Pb2AuAgNa2Se4 (space group No. 2) by DFT-r2SCAN => effective mass of electrons 0.32 m_e